DFT results

When ScCoP in P31m is calculated with WC, the DOS within ~0.4 eV of E_F is 0.643 states/eV per atom and the spin polarization around the Fermi energy is -7.72 %.
When Ti4Al3 in Cmmm is calculated with LDA, the DOS within ~0.4 eV of E_F is 0.722 states/eV per atom.
When In2Ga2N3As in R3m is calculated with r²SCAN, the DOS within ~0.4 eV of E_F is 0.065 states/eV per atom.
We ran LDA on an Ag atom occupying a vanadium lattice site in C15 Laves phase TaV2 (1/16 substitution) and found that its DOS within ~0.4 eV of E_F is 0.918 states/eV per atom.
When SrCrNiP2 in I-4m2 is calculated with HSE06, the DOS within ~0.4 eV of E_F is 0.415 states/eV per atom.
When Sc3Co2Zn3 in P31m is calculated with r²SCAN-L, the DOS within ~0.4 eV of E_F is 0.809 states/eV per atom.
We ran r²SCAN on LaRuPbSi in P21/m and found that its DOS within ~0.4 eV of E_F is 0.419 states/eV per atom.
We ran HSE06 on a neutral Y antisite on the Pd site (4-fold site) in YPd6Ga4 in P-6m2 (33 atoms per supercell) and found that its DOS within ~0.4 eV of E_F is 0.316 states/eV per atom.
We ran HSE12 on a neutral W vacancy (next to 8 W) in ordered W0.875Mo0.125 in Im-3m (32 atoms per supercell) and found that its DOS within ~0.4 eV of E_F is 0.312 states/eV per atom.
When Sr3NbAl2O9 in P-3m1 is calculated with PBEsol, the DOS within ~0.4 eV of E_F is 0.346 states/eV per atom.
We ran PBEsol on Sc substituting for Ta in TiTaNbRu3 in P4mm (1 in 4) and found that its DOS within ~0.4 eV of E_F is 0.767 states/eV per atom.
We ran PBEsol on a Cd atom occupying an Al lattice site (next to 8 Al, 2 Nb, 1 Ta and 1 W) in TaNbWAl9 in Fmm2 (1/27 substitution) and found that its DOS within ~0.4 eV of E_F is 0.278 states/eV per atom.
We ran PBEsol on NiNbO4 in C2/m and found that its DOS within ~0.4 eV of E_F is 0.393 states/eV per atom.
We ran PBEsol on CrPt3 in P63/mmc and found that its DOS within ~0.4 eV of E_F is 1.118 states/eV per atom, its spin polarization around the Fermi energy is 56.77 %, its modulus of rigidity (Hill average) is 103.8 GPa, its Young's modulus (Voigt–Reuss–Hill average) is 275.2 GPa, its C11 is 432.3 GPa and its C12 is 190.0 GPa.
When a neutral O interstitial defect in ScZrRuGa in P4mm (32 atoms per supercell) is calculated with r²SCAN+rVV10, the DOS within ~0.4 eV of E_F is 0.354 states/eV per atom.
When a neutral Te vacancy (2-fold site) in Pt3Te8 in R-3 (33 atoms per supercell) is calculated with HSE06, the DOS within ~0.4 eV of E_F is 0.377 states/eV per atom.